First-principles data

1. bare Si(100), with buckled dimers (p(2×2)), band of the skeletal bend at N bonded to two C, Hf and Si (mixed with the skeletal bend at Si bonded to N and three Si; Hf-N stretch of N bonded to two C, Hf and Si; one mode per cell) at the reacting site after the step Hf(NEtMe)4 → Hf(NEtMe)3* + NEtMe*, 1.2 nm² cell: rev-vdW-DF2 (remark: not checked against measurements; the product may have lower forms) surface-normal component of the infrared intensity per cell 0.1 km/mol
2. gaseous CoCl2(OMe2), name: dichloro(dimethyl ether)cobalt: ωB97X-D3(BJ) distance from the cobalt centre to a ligand chlorine atom 2.157 Å, distance between the cobalt and oxygen atoms 2.055 Å, chlorine–cobalt–chlorine angle 151 deg, smallest Cl–Co–O valence angle 103 deg, largest chlorine–cobalt–oxygen bond angle 105 deg
3. gaseous HiPr-fmd⁺, doublet, cation of: N,N'-diisopropylformamidine: ωB97X-D3(BJ) minimum Hirshfeld charge on a single CH3 group 0.09 e, most positive Hirshfeld charge on a single CH3 group 0.10 e, minimum Hirshfeld charge on a single CH group 0.07 e, most positive Hirshfeld charge on a single CH group 0.25 e, Hirshfeld atomic charge of the N with no bonds to H -0.07 e, Hirshfeld group charge of NH 0.23 e
4. layered hexagonal (held flat) AlN with Cr on 16.7% of the cation sites, stress-free, one quasi-random Al40Cr8N48 cell: r2SCAN+rVV10 (remark: an electronic state is unsure) cell volume per cation 19.72 Å^3, c/a ratio 1.240, net spin magnetic moment of the simulation cell, parallel initial spins 24 μB
5. clean C54-TiSi2(001) surface, reaction [C4H9O3P]H* + Hf(NMe2)4 → [C4H9O3P]Hf(NMe2)3* + HNMe2 (Hf(NMe2)4 = tetrakis(dimethylamido)hafnium) at a full inhibitor layer of butylphosphonic acid (bound by BuPO3H2 → PC4H10O3* + H*; 3.8 per nm²), less one molecule per cell,, surface cell area 1.57 nm²: rev-vdW-DF2//r2SCAN+rVV10 (remark: not checked against measurements; from a constrained structure, not a true saddle; the slab has a lower form; the true top may be higher) transition-state energy relative to the separated reactants -0.32 eV, activation energy Ea referenced to the adsorbed state 0.50 eV
6. ZB GaAs, V_As center, lowest formation energy configuration for each q: hybrid DFT (HSE06) (+1/-1) CTL above the VBM 0.80 eV, pressure coefficient of the (+1/-1) charge transition level with respect to the valence band edge -59 meV/GPa, pressure coefficient of the (+1/-1) transition level relative to the conduction band, as depth below the CBM 176 meV/GPa
7. CoSi2 (Fm-3m), Sn on Si's site: RPBE (remark: not checked against measurements) ΔEf relative to the most stable Sn site (Co-rich limit set by E_f = 0 for a native defect) 0.00 eV, ΔEf relative to the most stable Sn site (Si-rich limit set by E_f = 0 for a native defect) 0.00 eV, defect formation energy relative to the lowest-energy Sn site, with chemical potentials halfway between their extremes 0.00 eV
8. clean W(110) surface, reaction benzaldehyde → C7H5O* + H* (by C-H scission), surface cell area 1.13 nm²: r2SCAN+rVV10 dTS(C–H) of the bond cleaved in the reaction 1.70 Å, lower bound on ν_imag of the transition state 1010 cm-1, ZPE correction to the transition-state energy, relative to the separated reactants -0.27 eV